Compound, System, Theory, Remark, Result
wurtzite aluminium nitride, "complex formed by a Ge dopant on an Al site and a Li dopant on an Al site, charge +1, spin 1, about C1 symmetry, nucleus: Al with 4 N at 1.86 to 1.90 Å, 4.61 Å from the atom with the most spin", r2SCAN on HSE06 geometries, the ground state is unsure, ²⁷Al CQ -3.82 MHz; Voronoi spin population of the atom -0.003 electrons
amorphous In-Ga-Zn-O (In:Ga:Zn = 4:1:1), "In atom (bonded to 5 O at 2.08 to 2.30 Å), pristine, quenched model 6", LAK on r2SCAN geometries, "such values missed their lab check, which had only other elements; a learned potential made the glass", ¹¹⁵In quadrupolar coupling constant C_Q 211 MHz
"bare Si(100), with buckled dimers (p(2×2))", "one impact of a neutral 5 eV F atom, incident along the normal, aimed at a point 0.1 Å from the highest Si atom, on a line that passes 0.10 Å from Si at the top and 1.82 Å from Si 1.4 Å below the top, slab at 0 K", RPBE on r2SCAN geometries, "not checked against measurements; one trajectory, not a mean", "ΔE_lasting = E(relaxed slab with F) + E(whatever left it, at rest) − E(untouched slab) − E(free F) -4.08 eV"
water attack on cluster-modeled SiGe (Si(GeH₃)(OH)₂-GeH₃) with Si-Ge bond rupture in aqueous solution, "associative pathway in pure water, 3 extra explicit H2O", r2SCAN-D4/SMD//B3LYP-D4, this method missed its lab check; the change with temperature is unreliable; ωB97M-V's barriers for Ge and SiGe are far above those from measured etch rates, log10 of the pseudo-first-order Eyring rate constant per bond in s⁻¹ at 80 °C in pure water 2.5; log10 of the pseudo-first-order Eyring rate constant per bond in s⁻¹ at 160 °C in pure water 2.9
monoclinic gallia, "complex formed by a S dopant on an O site and a vacancy on the Ga sublattice, charge 0, spin 1/2, on the Ga site with 4 O at a mean 1.84 Å and the O site with 3 Ga at a mean 1.87 Å, about C1 symmetry, nucleus: S with 1 O at 1.60 Å and 1 Ga at 2.30 Å, part of the defect and with the most spin", PBEsol on HSE06 geometries, "a lower, rearranged state exists", Voronoi spin population of the atom 0.495 electrons
bare InP(110), "surface In atom (bonded to 3 P, and to N of the adsorbate; 0.3 Å below the adsorbate-free surface's top heavy atom) beside intact adsorbed HfCp(NMe2)3, coverage 0.68 per nm²", HSE06 ΔSCF on r2SCAN+rVV10 geometries, "its lab check passed, but had no case like this; its calibration, in a metal, may not carry over", "In 3d5/2 binding energy (referenced to the vacuum level of the adsorbate-free surface, calibrated to one measured line) 449.10 eV"
β-carborundum, "complex formed by a B dopant on a C site and a P dopant on a Si site, 3C polytype, charge +1, spin 1/2, about Cs symmetry, nucleus: Si with 3 C at 1.87 to 1.90 Å and 1 B at 2.01 Å, 2.01 Å from the atom with the most spin, mean of 2 alike", DFT-HSE06, probably depends on the cell's size; the isotropic part lacks core polarization, eigenvalue of A(²⁹Si) closest to zero 9.04 MHz; intermediate-magnitude principal value of the ²⁹Si hyperfine tensor 10.8 MHz; ²⁹Si HF tensor principal value Aii (largest in magnitude) -35.6 MHz
(101)-oriented alpha-cristobalite SiO₂ with 4.9 Q3 Si-OH surface sites per nm², "band of the twist of CH2 bonded to C and Ru (mixed with the rock of CH2 bonded to C and Ru; 2 modes per cell) at the reacting site after the step O-H* + Ru(EtCp)(dmpd) → O-Ru(dmpd)* + EtCpH (dmpd = 2,4-dimethylpentadienyl), 1.6 nm² supercell", r2SCAN+rVV10, such values missed their lab check in r2SCAN+rVV10; the product may have lower forms, min. harmonic freq. in the band 832 cm-1; position of the band's highest-lying mode in the harmonic approximation 858 cm-1
Sb cluster with 6 atoms on Al(111), "most stable configuration found, no reaction with the surface", r2SCAN+rVV10, this method missed its lab check, energy gain per atom on clustering of isolated adatoms (positive if clustering is favorable) -0.21 eV; dissociation energy for loss of one atom as an isolated adatom -0.21 eV; mean adsorption energy per atom relative to free atoms (positive = exothermic) 3.06 eV; energy cost of dividing into two surface-bound clusters with 4 and 2 atoms -0.05 eV; energy cost of dividing into two surface-bound clusters with 3 and 3 atoms -0.20 eV
"C dangling bond (backed by three Si, a C adatom over a second-layer C) with added H near the interface of nitrided SiO2 on the polar faces of 4H-SiC", depth 0.4 Å in the nitrided amorphous SiO₂ from interface 1 with the Si-face (0001) 4H-SiC, TASK, one site in one model; shallow levels aren't counted; a lower structure may be missing, lowest-energy charge state throughout the 4H-SiC gap 0.00 e
hafnium solute at the Σ3[11̄0](111) symmetrical tilt grain boundary in body-centered cubic molybdenum, area per solute atom of 0.69 nm², RPBE, the same calculation in r2SCAN missed its lab check, min E_seg vs. substitutional solute in bulk Mo (E_seg < 0: segregation favored) -0.35 eV
bare Ni(111) surface, "ordered monolayer of the alkyne C10H18 (R-C≡CH → RCC* + ½ H2, R = octyl), 4.81 molecules/nm², 1 per cell", optB88-vdW on rev-vdW-DF2 geometries, not checked against measurements, "per-molecule reaction energy ΔEr (from the uncoated surface and gaseous reactant, ΔEr < 0 favorable) -2.54 eV"